Calculated properties

Calculations on gaseous Mo(C4H6) (name: (butadiene)molybdenum) with ωB97M-V//ωB97X-D3(BJ) (remark: a ground state's spin is unsure) yield a change in the cation's energy on relaxing from the neutral's geometry of -0.34 eV and a change in the anion's energy on relaxing from the neutral's geometry of -0.06 eV.
Calculations on an O atom (bonded to 4 In; to 3 In without the defect; 2.50 Å from the defect) at interstitial H (charge -1; as H on metal; nearest metals In at 1.8 Å, In at 2.0 Å, In at 2.8 Å, In at 3.2 Å and In at 3.3 Å) in a-In<sub>2</sub>O<sub>3</sub> with DFT-r2SCAN (remark: such values missed their lab check; a learned potential made the glass; usually not the lowest form at this charge) yield a quadrupole coupling C_Q of ¹⁷O of 3.93 MHz and a field-gradient asymmetry η of 0.89.
Calculations on gaseous Ge(O)Me (name: methyloxogermanium) with binary-encounter-Bethe (BEB) theory on Hartree-Fock orbitals with an ωB97M-V threshold (remark: not checked against measurements; its ionization threshold is unsure) yield a total electron-impact ionization cross section at 70 eV of 7.40 Å², a total electron-impact ionization cross section at 100 eV of 7.18 Å², a total electron-impact ionization cross section at 200 eV of 5.67 Å², a total electron-impact ionization cross section at 500 eV of 3.32 Å² and a total electron-impact ionization cross section at 1000 eV of 2.01 Å².
With ωB97X-D3(BJ), we obtain for gaseous SeBr⁺ (triplet, cation of: selenium monobromide) a zero-point energy of 0.025 eV and a harmonic wavenumber of 409 cm-1.